Calculated properties

LaMg$_3$Ge$_2$ (C2/m) was studied in r2SCAN, where its elastic stiffness constant C$_{11}$ equals 82.3 GPa, its elastic stiffness constant C$_{12}$ equals 42.9 GPa, its elastic stiffness constant C$_{13}$ equals 40.1 GPa, its elastic stiffness constant C$_{22}$ equals 114 GPa, its elastic stiffness constant C$_{23}$ equals 32.4 GPa and its elastic stiffness constant C$_{33}$ equals 99.7 GPa.
Within r2SCAN, LiCe$_2$ScS$_5$ (Cmc2$_1$) is found to have a magnetisation μ$_{0M}$ of 0.12 T.
TaV$_2$Ru$_3$ (P4/mmm) was studied in r2SCAN, where its V quadrupolar coupling magnitude equals 1.97 MHz and its highest ν$_{NQR}$(V) equals 0.422 MHz.
Ag2PbSiF8 (P2/m) was studied in r2SCAN, where its m*$_{DOS}$ (electrons) equals 0.93 mₑ, its conduction-band effective DOS at 300 K equals 2.2e+19 cm⁻³, its energy offset of the second conduction band from the first equals 2.31 eV, its effective mass of holes equals 14 mₑ, its valence band DOS mass equals 12 mₑ and its valence-band effective DOS at 300 K equals 1e+21 cm⁻³.
Within r2SCAN, CaYPt (Pnma) is found to have a principal EFG component V$_{zz}$ at the Ca site of -0.56 ×10²¹ V/m², a calcium electric field gradient (EFG) asymmetry parameter of 0.02, a Ca quadrupolar coupling magnitude of 0.553 MHz, a highest ν$_{NQR}$(Ca) of 0.118 MHz, a principal EFG component V$_{zz}$ at the Y site of 2.12 ×10²¹ V/m² and an yttrium electric field gradient (EFG) asymmetry parameter of 0.83.
Cs3KV2Br9 (C2/m) was studied in r2SCAN+U+rVV10, where its average electron effective mass equals 32.00 mₑ.
CuZn$_5$ (P$\bar{6}$2m) was studied in r2SCAN, where its plasma frequency ω$_p$ equals 7.69 eV, its rms electron group velocity at E$_F$ equals 13.4 ×10⁵ m/s, its resistivity–mean free path product (ρλ) equals 11.6 ×10⁻¹⁶ Ω m², its minimum plasma frequency equals 7.29 eV, its largest principal value of ω$_p$ equals 8.44 eV and its ρλ along the most favorable axis equals 10.2 ×10⁻¹⁶ Ω m².
Within r2SCAN+rVV10, Ba$_4$N$_2$F (R$\bar{3}$m) is found to have a ρλ product along the least favorable axis of 259 ×10⁻¹⁶ Ω m².
Sc$_3$Mg$_5$ (Im$\bar{3}$m) was studied in r2SCAN, where its average volume of scandium atoms by Bader partitioning equals 19.1 Å³ and its average volume of magnesium atoms by Bader partitioning equals 25.5 Å³.
Ag3AmF7 (Cm) was studied in r2SCAN, where its theoretical E$_{gap}$ equals 0.32 eV.
PtCuSb (Cmce) was studied in HSE06, where its theoretical band gap with SOC equals 0.00 eV.
Within r2SCAN, CrCo$_2$InC (P4/mmm) is found to have a DOS at E$_F$ of 0.59 per eV per atom.
PbTiF$_6$ (R$\bar{3}$m) was studied in r2SCAN, where its m*$_{DOS}$ (electrons) equals 12 mₑ, its conduction-band effective DOS at 300 K equals 1.1e+21 cm⁻³, its energy offset of the second conduction band from the first equals 0.00 eV, its effective mass of holes equals 2.3 mₑ, its valence band DOS mass equals 5.4 mₑ and its valence-band effective DOS at 300 K equals 3.1e+20 cm⁻³.
ZrCo2RuB (P4/mmm) was studied in r2SCAN, where its maximum integrated spin magnetization within an atomic sphere equals 0.94 Bohr magnetons.
Te$_3$Cl$_2$ (P2$_1$/c) was studied in HSE06, where its theoretical direct gap E$_g$^dir equals 1.97 eV, its theoretical band gap with SOC equals 1.83 eV and its theoretical min. direct gap (incl. SOC) equals 1.86 eV. When Te3Cl2 (P21/c) is measured, the optical gap is 1.3 eV (powder, diffuse reflectance).
Within r2SCAN, Sc$_4$PdCu$_2$In (R$\bar{3}$m) is found to have a L* value of 70, an a* (CIELAB colour) of 1, a b* value of 3 and a chroma in the CIE L*a*b* colour space of 3.
BaRhAg2In4 (R-3m) was studied in r2SCAN, where its bandwidth of hyperbolic dispersion equals 0.38 eV and its mean ε2 over 800–2500 nm (interband only, no Drude term) equals 28.
Within r2SCAN, Li$_2$YIn (Fm$\bar{3}$m) is found to have a plasma frequency ω$_p$ of 2.06 eV, an rms electron group velocity at E$_F$ of 3.75 ×10⁵ m/s and a resistivity–mean free path product (ρλ) of 47.3 ×10⁻¹⁶ Ω m².
Within r2SCAN, Mg$_3$AgAu$_5$ (P6$_3$/mcm) is found to have an atomic volume of 17.5 Å³/atom.
Within r2SCAN, CrPd$_9$Al$_2$ (P4/mmm) is found to have an average volume of chromium atoms by Bader partitioning of 10.7 Å³, an average volume of palladium atoms by Bader partitioning of 16.6 Å³ and an average volume of aluminum atoms by Bader partitioning of 7.3 Å³.
Sc3Au4Sn4 (Immm) was studied in r2SCAN, where its first-neighbor distance r(Au–Sn) equals 2.65 Å, its first-neighbor distance r(Sc–Sn) equals 3.05 Å and its first-neighbor distance r(Sc–Au) equals 3.06 Å.
Within r2SCAN, Nd3TaO7 (C2221) (remark: 4f levels left out) is found to have an energy above the convex hull of 0.0 meV/atom, a ρ$_{calc}$ of 7.45 g/cm³ and a formation energy E$_f$ calculated with spin–orbit coupling (SOC) of -3.571 eV atom⁻¹.
Within r2SCAN, V$_3$Mn$_4$Fe (P4/mmm) is found to have an atomic volume of 13.1 Å³/atom.
Within r2SCAN+rVV10, Li3Ba2MgBi4 (P-4m2) is found to have an average volume of lithium atoms by Bader partitioning of 3.9 Å³, an average volume of barium atoms by Bader partitioning of 30.1 Å³, an average volume of magnesium atoms by Bader partitioning of 8.5 Å³ and an average volume of bismuth atoms by Bader partitioning of 51.0 Å³.
Within r2SCAN, Ca$_2$Zr$_3$O$_8$ (C2/m) is found to have a pressure coefficient of the band gap dE_g/dP of 2.4 meV/GPa, a theoretical ∂E$_g$/∂(ln V) of -0.28 eV, a theoretical volume deformation potential of the minimum direct band gap of -0.31 eV and a hydrostatic bulk modulus of 118 GPa.
Ti$_3$VC$_4$ (Cmmm) was studied in r2SCAN, where its bulk modulus K equals 278 GPa.
Within r2SCAN+rVV10 shifted to the HSE06 gap, LiAu3TiTe4 (P-43m) is found to have an α at 589 nm (direct transitions only) of 27 per μm and an ideal PCE at 0.5 μm absorber thickness (direct transitions only) of 21.8 %.
Within r2SCAN, MgCr$_2$Pd$_8$ (C2/m) is found to have a maximum integrated spin magnetization within an atomic sphere of 3.25 Bohr magnetons.
WNi$_4$Ru (F$\bar{4}$3m) was studied in r2SCAN, where its abs. cross section per particle volume (small sphere in water, 400–700 nm) equals 8.9 μm²/μm³ and its abs. cross section per particle volume (small sphere in water, 700–1350 nm) equals 2.6 μm²/μm³.
LaCeBr$_6$ (Amm2) was studied in r2SCAN+rVV10, where its net magnetic moment μ equals 0.00 μB/atom.
Within r2SCAN, MnRh5S8 (F-43m) is found to have a Mn atomic magnetic moment μ(Mn) of 3.87 Bohr magnetons.
Within r2SCAN, Na2RuTeO6 (R3) is found to have an E$_f$ of -1.46 eV atom⁻¹.